When B substituting for Si at the Σ3 (112)[1-10] symmetric tilt grain boundary in diamond-cubic Si (in charge state -1, with 1.45 nm² of boundary area per solute atom) is calculated with DD-PBE0 (remark: not checked against measurements; no finite-size charge correction; its zero is rough, as the thin grains aren't like the bulk), the E_seg at the most favorable segregation site, relative to a substitutional site in bulk Si (negative if bound) is -0.26 eV.